DFT results

Task: estimate the r2SCAN meta-GGA result for the point defect V_Na (q = 0) in sodium copper arsenide Na2CuAs in Cmcm, No. 63 (32-atom cell).
Answer: theoretical maximum bandgap in the neighbourhood of the Fermi energy 0.847 eV and theoretical gap between the highest occupied and lowest unoccupied levels 0.000 eV

Q: What does r2SCAN meta-GGA give for the point defect Ga_In (q = 0) (site 1 of 2) in scandium indium gallium nitride Sc3In3Ga2N8 in C2/m, No. 12 (48-atom cell)?
A: The theoretical maximum bandgap in the neighbourhood of the Fermi energy is 1.891 eV and the theoretical gap between the highest occupied and lowest unoccupied levels is 1.891 eV.